intermetallic RaBaPt (R-3m, rhombohedral) by r2SCAN+rVV10 -> volume 45.8 Å^3/atom